Formula & Symmetry & System & Functional & Result \\
\hline
AuRhCa$_{4}$ & No. 123 & 197Au Mössbauer spectroscopy & r2SCAN meta-GGA & quadrupole splitting (Au) -0.21 mm/s; field gradient Vzz (Au) -1.96 ×10²¹ V/m²; field gradient's asymmetry (Au) 0.00 \\
Zn$_{3}$Cu$_{3}$Ir$_{2}$ & No. 47 & 193Ir Mössbauer spectroscopy & r2SCAN meta-GGA & quadrupole splitting (Ir) 0.54 mm/s; field gradient Vzz (Ir) 3.41 ×10²¹ V/m²; field gradient's asymmetry (Ir) 0.32 \\